First-principles data

NiO in I4/mmm was studied in DFT (PBEsol) (remark: not the ground state), where its net magnetization equals 0.6 μB/atom.
hexagonal GdTiO3 in P6_3/mmc was studied in PBEsol+SOC, where its computed energy band gap equals 0.0 eV.
Within mBEEF, rhombohedral SnGeSe2 in R-3m (ε_[11-20] = +2%, uniaxial) is found to have an atomic volume of 25 Å³/atom.
Fe6SiC2F6 in P-31m (on the lattice of Ti6SiC2F6) was studied in r²SCAN+rVV10, where its net magnetization equals 1.3 μB/atom.
Within r2SCAN meta-GGA, orthorhombic Fe2Pd7 in Fmmm (AFM, alternating (100) planes) is found to have a net magnetization of 0.0 μB/atom.
Within r2SCAN meta-GGA, Au3Cu7 in C2/m is found to have a heat of formation of 0.0 eV per atom.
Cr4Zn2CAs in P-3m1 was studied in r2SCAN meta-GGA (remark: doubtful), where its density of states N(E) averaged over approximately EF ± 0.2 eV equals 0.453 states/eV per atom, its spin polarisation near the Fermi level equals 12.04 % and its max. atomic spin moment ms equals 3.485 Bohr magnetons.
orthorhombic SiS2 (-4.5% biaxial strain parallel to (010), zero out-of-plane strain) was studied in RS-DDH (remark: doubtful: the result may owe much to the strain of another method's geometry), where its 50th-percentile optical transition energy equals 9.438 eV.
triclinic C14H12N2O4 in P-1 was studied in r²SCAN+D4 (remark: doubtful), where its orientationally averaged effective hole mass (harmonic average) equals 4.008 mₑ.
Sr2MgGa3 in Cm was studied in MACE-MPA-0 (machine-learned potential), where its atomic volume equals 26 Å³/atom.
Within HSE06 hybrid DFT, tetragonal TiNbAu8 in P4/m is found to have a density of states N(E) averaged over approximately EF ± 0.2 eV of 0.261 states/eV per atom, a spin polarisation near the Fermi level of 35.77 % and a max. atomic spin moment ms of 0.867 Bohr magnetons.
Within DFT (PBEsol), tetragonal CoAuSn in I4/mmm is found to have a computed energy band gap of 0.0 eV.
SrCaCu2Al6 in Amm2 was studied in HSE06 hybrid DFT, where its density of states N(E) averaged over approximately EF ± 0.2 eV equals 0.311 states/eV per atom.
Within DFT (PBEsol), tetragonal Cs2InBr5 in P4/mmm is found to have a CBM effective mass of 0.47 mₑ.
Within DFT-LDA, monoclinic Nb10Mo in C2/m is found to have a density of states N(E) averaged over approximately EF ± 0.4 eV of 1.301 states/eV per atom.
Within HLE17, monoclinic AuBr3 in P2_1/c (same cell size and shape as AuCl3) is found to have a CBM effective mass of 0.80 mₑ.
Within HSE06 hybrid DFT, NiAgSn6 in R-3 is found to have a density of states N(E) averaged over approximately EF ± 0.2 eV of 0.323 states/eV per atom.
monoclinic FeCoPd4Cu10 in C2/m was studied in HSE12s, where its density of states N(E) averaged over approximately EF ± 0.4 eV equals 0.262 states/eV per atom, its spin polarisation near the Fermi level equals -20.82 % and its max. atomic spin moment ms equals 3.592 Bohr magnetons.
monoclinic CuBSSe in Cc (-0.8% (100) biaxial strain) was studied in HSE06 hybrid DFT, where its strong-absorption onset (α = 10 μm⁻¹) equals 3.825 eV, its reflectance (589 nm) equals 22.01 %, its refractive index at 589 nm equals 2.768, its k (589 nm) equals 0.000, its refractive index at 193 nm equals 2.344 and its k (193 nm) equals 1.822.
Within EAM (force field), monoclinic Co2Cu3Ni3 in Pm is found to have a B0 of 159 GPa.
Ti4SnSiN2 in P-6m2 was studied in r2SCAN meta-GGA, where its atomic volume equals 13 Å³/atom.
Within MACE-MPA-0 (machine-learned potential), rhombohedral Mg7ZnO8 in R-3m is found to have an atomic volume of 10 Å³/atom.
Within r²SCAN+D3(BJ), rhombohedral In4SSe3Te2 in R3m is found to have a density of 6.110 g cm⁻³, an avg. NN distance rNN of 2.751 Å, a unit-cell edge length a of 4.016 Å, a c-axis length of 57.42 Å and a mean radius of the first coordination shell around the indium site of 2.821 Å.
Re3Al5 in Cmmm (on the lattice of Mn3Al5) was studied in DFT (PBEsol), where its density of states N(E) averaged over approximately EF ± 0.4 eV equals 0.722 states/eV per atom.